TASK on r2SCAN geometries run on BP (F-43m) with Mg on 6.25% of the B sites (2.7×10²¹ cm⁻³), periodic array of neutral dopants, at the undoped r2SCAN lattice, no spin-orbit coupling (remark: not checked against measurements; the band is ill-defined at some k-points; the mass is rough, as the band is strongly mixed) finished: band velocity relative to the undoped band's (corrected for the array's band folding, at the Fermi surface) = 0.86
r2SCAN on r2SCAN+rVV10 geometries run on phosphorus-doped γ-InSe, R3m, with P substituting for 2% of the Se atoms (3.4×10²⁰ /cm³), layered bulk, q = 0 dopants in a periodic supercell, site adjacent to 3 In on the −z side of its layer, cell fixed at the host r2SCAN+rVV10 lattice, dopant site 3m, spin-orbit coupling not included (remark: not checked against measurements; another form is close in energy, and other methods may prefer it) finished: band velocity relative to the undoped band's (corrected for the array's band folding, at the Fermi surface) = 0.98, spectral weight kept by the unfolded band (at the Fermi surface) = 74 %, share of the band on P (at the Fermi surface) = 11 %, share of the band on the replaced atom before doping (at the Fermi surface) = 1.4 %
LAK on r2SCAN geometries run on In2O3 (Ia-3) doped with fluorine to 4.8×10²⁰ cm⁻³ (1.04% of the oxygen sites), neutral dopants arranged periodically, fixed undoped r2SCAN cell, without spin-orbit interaction (remark: not checked against measurements) finished: band velocity relative to the undoped band's (corrected for the array's band folding, at the Fermi surface) = 1, spectral weight kept by the unfolded band (at the Fermi surface) = 99 %, share of the band on F (at the Fermi surface) = 0.3 %, share of the band on the replaced atom before doping (at the Fermi surface) = 0.4 %
r2SCAN on r2SCAN+rVV10 geometries run on γ-InSe (R3m) with As on 6.25% of the Se sites (1.1×10²¹ cm⁻³), bulk layered crystal, periodic array of neutral dopants, site beside 3 In (in its layer's lower half, along z), at the undoped r2SCAN+rVV10 lattice, site symmetry 3m, no spin-orbit coupling (remark: not checked against measurements; another form is close in energy, and other methods may prefer it; the mass is rough, as the band is strongly mixed) finished: band velocity relative to the undoped band's (corrected for the array's band folding, at the Fermi surface) = 0.95
HSE06 on r2SCAN geometries run on 3C-SiC (F-43m) with Pb on 3.12% of the C sites (1.5×10²¹ cm⁻³), periodic array of neutral dopants, at the undoped r2SCAN lattice, no spin-orbit coupling (remark: not checked against measurements) finished: band velocity relative to the undoped band's (corrected for the array's band folding, conduction band, at the level that one electron per dopant would reach) = 1.03, spectral weight kept by the unfolded band (conduction band, at the level that one electron per dopant would reach) = 80 %, share of the band on Pb (conduction band, at the level that one electron per dopant would reach) = 5.5 %, share of the band on the replaced atom before doping (conduction band, at the level that one electron per dopant would reach) = 0.9 %
LAK on r2SCAN geometries run on GaN (P63mc) with As on 6.25% of the N sites (2.7×10²¹ cm⁻³), periodic array of neutral dopants, at the undoped r2SCAN lattice, no spin-orbit coupling (remark: not checked against measurements) finished: band velocity relative to the undoped band's (corrected for the array's band folding, conduction band, at the level that one electron per dopant would reach) = 0.99, spectral weight kept by the unfolded band (conduction band, at the level that one electron per dopant would reach) = 73 %, share of the band on As (conduction band, at the level that one electron per dopant would reach) = 0.6 %, share of the band on the replaced atom before doping (conduction band, at the level that one electron per dopant would reach) = 4.0 %
HSE06 on r2SCAN geometries run on phosphorus-doped GaAs (F-43m) with a dopant concentration of 6.9×10²⁰ atoms/cm³ (3.12% of the arsenic replaced), neutral dopants arranged periodically, fixed undoped r2SCAN cell, without spin-orbit interaction (remark: not checked against measurements) finished: band velocity relative to the undoped band's (corrected for the array's band folding, conduction band, at the level that one electron per dopant would reach) = 0.99, spectral weight kept by the unfolded band (conduction band, at the level that one electron per dopant would reach) = 100 %, share of the band on P (conduction band, at the level that one electron per dopant would reach) = 1.6 %, share of the band on the replaced atom before doping (conduction band, at the level that one electron per dopant would reach) = 1.3 %
HSE06 on r2SCAN geometries run on InN (P63mc) with Ge on 6.25% of the In sites (2.0×10²¹ cm⁻³), periodic array of neutral dopants, at the undoped r2SCAN lattice, no spin-orbit coupling (remark: not checked against measurements) finished: band velocity relative to the undoped band's (corrected for the array's band folding, at the Fermi surface) = 1.01, spectral weight kept by the unfolded band (at the Fermi surface) = 91 %, share of the band on Ge (at the Fermi surface) = 3.9 %, share of the band on the replaced atom before doping (at the Fermi surface) = 2.5 %
HSE06 on r2SCAN geometries run on Zn2SnO4 (P4122), with 25% of Sn replaced by Zr (3.1 × 10^21 cm^-3), neutral dopants arranged periodically, fixed undoped r2SCAN cell, without spin-orbit interaction (remark: not checked against measurements) finished: band velocity relative to the undoped band's (corrected for the array's band folding, conduction band, at the level that one electron per dopant would reach) = 1.03, spectral weight kept by the unfolded band (conduction band, at the level that one electron per dopant would reach) = 87 %, share of the band on Zr (conduction band, at the level that one electron per dopant would reach) = 2.3 %, share of the band on the replaced atom before doping (conduction band, at the level that one electron per dopant would reach) = 6.1 %
TASK on r2SCAN geometries run on rutile GeO2 (P42/mnm) with Sn on 6.25% of the Ge sites (2.2×10²¹ cm⁻³), periodic array of neutral dopants, at the undoped r2SCAN lattice, no spin-orbit coupling (remark: not checked against measurements) finished: band velocity relative to the undoped band's (corrected for the array's band folding, conduction band, at the level that one electron per dopant would reach) = 1, spectral weight kept by the unfolded band (conduction band, at the level that one electron per dopant would reach) = 98 %, share of the band on Sn (conduction band, at the level that one electron per dopant would reach) = 2.3 %, share of the band on the replaced atom before doping (conduction band, at the level that one electron per dopant would reach) = 3.5 %
DFT-r2SCAN run on ZnO (P63mc) with Re on 2.78% of the Zn sites (1.2×10²¹ cm⁻³), periodic array of neutral dopants, at the undoped r2SCAN lattice, site symmetry 1, no spin-orbit coupling (remark: not checked against measurements; another form is close in energy, and other methods may prefer it) finished: band velocity relative to the undoped band's (corrected for the array's band folding, conduction band, at the level that one electron per dopant would reach) = 0.84, spectral weight kept by the unfolded band (conduction band, at the level that one electron per dopant would reach) = 78 %, share of the band on Re (conduction band, at the level that one electron per dopant would reach) = 12 %, share of the band on the replaced atom before doping (conduction band, at the level that one electron per dopant would reach) = 1.2 %
LAK on r2SCAN geometries run on SiGe (F-43m) with V on 1.56% of the Si sites (3.7×10²⁰ cm⁻³), ordered alloy, periodic array of neutral dopants, at the undoped r2SCAN lattice, no spin-orbit coupling (remark: not checked against measurements) finished: band velocity relative to the undoped band's (corrected for the array's band folding, at the Fermi surface) = 0.79, spectral weight kept by the unfolded band (at the Fermi surface) = 82 %, share of the band on V (at the Fermi surface) = 12 %, share of the band on the replaced atom before doping (at the Fermi surface) = 0.6 %
DFT-r2SCAN run on GaSb (F-43m) with Ge on 3.12% of the Sb sites (5.5×10²⁰ cm⁻³), periodic array of neutral dopants, at the undoped r2SCAN+rVV10 lattice, no spin-orbit coupling (remark: not checked against measurements) finished: band velocity relative to the undoped band's (corrected for the array's band folding, at the Fermi surface) = 1, spectral weight kept by the unfolded band (at the Fermi surface) = 99 %, share of the band on Ge (at the Fermi surface) = 2.3 %, share of the band on the replaced atom before doping (at the Fermi surface) = 2.4 %
TASK on r2SCAN geometries run on carbon-doped InSb (F-43m) with a dopant concentration of 2.3×10²⁰ atoms/cm³ (1.56% of the antimony replaced), ordered doping with neutral centers, lattice parameters constrained to undoped r2SCAN+rVV10 values, excluding spin-orbit coupling (remark: not checked against measurements) finished: band velocity relative to the undoped band's (corrected for the array's band folding, at the Fermi surface) = 0.98, spectral weight kept by the unfolded band (at the Fermi surface) = 98 %, share of the band on C (at the Fermi surface) = 0.5 %, share of the band on the replaced atom before doping (at the Fermi surface) = 1.3 %
DFT-r2SCAN run on Zn2SnO4 (P4122) with a 3.12% Al fraction on the Zn sublattice (7.7×10²⁰ cm⁻³), charge-neutral periodic doping, site bonded to 6 oxygen atoms, cell fixed to the undoped r2SCAN lattice, no spin-orbit interaction (remark: not checked against measurements) finished: band velocity relative to the undoped band's (corrected for the array's band folding, at the Fermi surface) = 0.99, spectral weight kept by the unfolded band (at the Fermi surface) = 99 %, share of the band on Al (at the Fermi surface) = 0.4 %, share of the band on the replaced atom before doping (at the Fermi surface) = 0.6 %
DFT-r2SCAN run on orthorhombic MgZnO2 (Pmc2₁) doped with Si at 3.12% of the Mg sites, i.e. 6.6×10²⁰ Si per cm³, ordered-alloy model without spin-orbit coupling, periodic arrangement of neutral dopant atoms, undoped bulk r2SCAN cell dimensions (remark: not checked against measurements) finished: band velocity relative to the undoped band's (corrected for the array's band folding, at the Fermi surface) = 1, spectral weight kept by the unfolded band (at the Fermi surface) = 94 %, share of the band on Si (at the Fermi surface) = 0.5 %, share of the band on the replaced atom before doping (at the Fermi surface) = 0.3 %
LAK on r2SCAN geometries run on BP (F-43m) with S on 1.56% of the P sites (6.7×10²⁰ cm⁻³), periodic array of neutral dopants, at the undoped r2SCAN lattice, no spin-orbit coupling (remark: not checked against measurements) finished: band velocity relative to the undoped band's (corrected for the array's band folding, at the Fermi surface) = 0.97, spectral weight kept by the unfolded band (at the Fermi surface) = 93 %, share of the band on S (at the Fermi surface) = 3.7 %, share of the band on the replaced atom before doping (at the Fermi surface) = 1.0 %
DFT-r2SCAN run on α-Ga2O3 (R-3c) with Sb on 1.56% of the Ga sites (6.5×10²⁰ cm⁻³), periodic array of neutral dopants, at the undoped r2SCAN lattice, no spin-orbit coupling (remark: not checked against measurements) finished: band velocity relative to the undoped band's (corrected for the array's band folding, conduction band, at the level that one electron per dopant would reach) = 0.94, spectral weight kept by the unfolded band (conduction band, at the level that one electron per dopant would reach) = 90 %, share of the band on Sb (conduction band, at the level that one electron per dopant would reach) = 1.5 %, share of the band on the replaced atom before doping (conduction band, at the level that one electron per dopant would reach) = 0.8 %
HSE06 on r2SCAN geometries run on AlSb (F-43m) with Be on 3.12% of the Al sites (5.4×10²⁰ cm⁻³), periodic array of neutral dopants, at the undoped r2SCAN+rVV10 lattice, no spin-orbit coupling (remark: not checked against measurements) finished: band velocity relative to the undoped band's (corrected for the array's band folding, at the Fermi surface) = 1.01, spectral weight kept by the unfolded band (at the Fermi surface) = 98 %, share of the band on Be (at the Fermi surface) = 0.8 %, share of the band on the replaced atom before doping (at the Fermi surface) = 0.4 %
TASK on r2SCAN geometries run on R3m InGaZnO4 with 11.1% of the Ga atoms replaced by Re (1.4×10²¹ cm⁻³), gallium and zinc occupying different crystal layers, neutral dopant superlattice, r2SCAN cell parameters of the undoped host, site symmetry m (Cs), SOC excluded (remark: not checked against measurements; another form is close in energy, and other methods may prefer it) finished: band velocity relative to the undoped band's (corrected for the array's band folding, conduction band, at the level that one electron per dopant would reach) = 0.96, spectral weight kept by the unfolded band (conduction band, at the level that one electron per dopant would reach) = 94 %, share of the band on Re (conduction band, at the level that one electron per dopant would reach) = 3.9 %, share of the band on the replaced atom before doping (conduction band, at the level that one electron per dopant would reach) = 2.1 %
TASK on r2SCAN geometries run on germanium-doped GaP (F-43m) with a dopant concentration of 3.9×10²⁰ atoms/cm³ (1.56% of the phosphorus replaced), neutral dopants arranged periodically, fixed undoped r2SCAN cell, without spin-orbit interaction (remark: not checked against measurements; the mass is rough, as the band is strongly mixed) finished: band velocity relative to the undoped band's (corrected for the array's band folding, at the Fermi surface) = 0.87
TASK on r2SCAN geometries run on InP (F-43m) with As on 3.12% of the P sites (6.1×10²⁰ cm⁻³), periodic array of neutral dopants, at the undoped r2SCAN+rVV10 lattice, no spin-orbit coupling (remark: not checked against measurements) finished: band velocity relative to the undoped band's (corrected for the array's band folding, conduction band, at the level that one electron per dopant would reach) = 1.01, spectral weight kept by the unfolded band (conduction band, at the level that one electron per dopant would reach) = 100 %, share of the band on As (conduction band, at the level that one electron per dopant would reach) = 1.3 %, share of the band on the replaced atom before doping (conduction band, at the level that one electron per dopant would reach) = 1.4 %
DFT-r2SCAN run on mercury-doped InAs (F-43m) with a dopant concentration of 5.6×10²⁰ atoms/cm³ (3.12% of the indium replaced), ordered doping with neutral centers, lattice parameters constrained to undoped r2SCAN+rVV10 values, excluding spin-orbit coupling (remark: not checked against measurements) finished: band velocity relative to the undoped band's (corrected for the array's band folding, at the Fermi surface) = 1, spectral weight kept by the unfolded band (at the Fermi surface) = 88 %, share of the band on Hg (at the Fermi surface) = 4.2 %, share of the band on the replaced atom before doping (at the Fermi surface) = 0.8 %